crystal & space group & case & functional & result \\
\hline
MgAu₂Zn₆ & C2/m & - & HSE & computed band gap 0.00 eV \\
Ga₃AlPSb₃ & R3m & ε_biax = +1% in the (0001) plane, all other strains zero & HSE & density of states within about 0.2 eV of the Fermi level 0.021 states/eV per atom \\